Calculated properties

Q: What does HSE06 hybrid DFT give for the (110) facet of B19 TiPt (5.9 Å thick)?
A: The calculated energy gap is 0.00 eV.

Task: estimate the MACE-MPA-0 (machine-learned potential) result for SrAgVTe$_{3}$ (P2$_{1}$/m, No. 11).
Answer: Voigt–Reuss–Hill shear modulus 17.27 GPa, VRH-averaged elastic modulus E 44.80 GPa, ν$_{H}$ 0.297, speed of sound (longitudinal, polycrystalline) 3.119 km/s, polycrystalline transverse sound velocity 1.676 km/s and θ$_{D}$^el 182.8 K

Q: What does r2SCANh give for BaMg$_{2}$SbBi (Cm, No. 8)?
A: The calculated energy gap is 1.47 eV.

Task: estimate the vdW-DF3-opt2 result for the (101) facet of Ag$_{4}$Sn (I4/m, No. 87) (10.6 Å thick).
Answer: mean density of states in a window of roughly ±0.2 eV centred on E$_{F}$ 0.304 states/eV per atom

Task: estimate the MACE-MPA-0 (machine-learned potential) result for a B-on-C substitution (BC) (next to 3 Nb and 3 Zr) in ZrNb$_{3}$C$_{4}$ (R-3m, No. 166) (1 of 16 replaced).
Answer: substitution energy 0.45 eV

Task: estimate the DD-RSH-CAM result for Rb$_{2}$CaZn$_{2}$S$_{4}$ (C2/m, No. 12).
Answer: calculated width of the largest electronic gap close to E$_{F}$ 4.473 eV and calculated E$_{LUMO}$ − E$_{HOMO}$ 4.473 eV

Q: What does HSE06 hybrid DFT give for a (100) film of Fe3Ir (about 8 Å thick ({0001} on the underlying hexagonal axes), with Mn for the outermost Fe)?
A: The magnetization M is 2.83 μB/atom.

Task: estimate the HSE06 hybrid DFT result for the (100) surface of Gd2Au2Sn (P4/mbm) (3.9 Å film) (remark: doubtful).
Answer: mean density of states in a window of roughly ±0.2 eV centred on E$_{F}$ 0.481 states/eV per atom

Q: What does HSE06 hybrid DFT give for a neutral vacancy on the O sublattice (VO) (site 1 of 6) in In$_{2}$CrMnO$_{6}$ (P1, No. 1) (30 atoms/cell)?
A: The average outward breathing displacement of the defect's nearest neighbours is -0.005 Å and the max. displacement of host atoms is 0.299 Å.

Task: estimate the vdW-DF3-opt2 result for a nanosheet of Hf$_{2}$ZrS$_{2}$Se$_{4}$ (C2/m, No. 12) (1 layer thick) (remark: doubtful: it includes the strain energy of another functional's geometry).
Answer: E$_{form}$ -1.43 eV/atom

Task: estimate the HSE06 hybrid DFT result for the (100) facet of InAl$_{2}$N$_{3}$ (Imm2, No. 44) (9.6 Å thick).
Answer: calculated energy gap 2.55 eV

Task: estimate the r2SCAN meta-GGA result for Ba$_{4}$CaTe$_{5}$ (R-3m, No. 166).
Answer: E$_{form}$ -2.06 eV/atom